Simulation summary

PET-OMAD-S (machine-learned potential) predicts that NbW₂Pt₂Al₄ (C222) (at p = 4 GPa) has a mean atomic volume of 15.0 Å3/atom. PBEsol+DMFT gives Ca₂Ni₂Cu (Immm) a maximum dynamically screened moment of a d shell in the paramagnetic state of 0.070 μB, a largest instantaneous d-shell moment m_inst of 0.895 μB and a quasiparticle mass enhancement 1/Z of 1.228.